First-principles data

PW91 run on ScLi2 intermetallic [I4/mmm, #139] finished: lowest zone-centre optic mode frequency (negative when imaginary) = 244.2 1/cm